DFT results

Crystal, Space group, Method, Remark, Energy of mixing from K6CSe and K6CTe in the R-3m structure [meV/atom]
K12C2TeSe, P2/m, PBE+D3(BJ), doubtful: it includes the strain energy of another functional's geometry, -0.959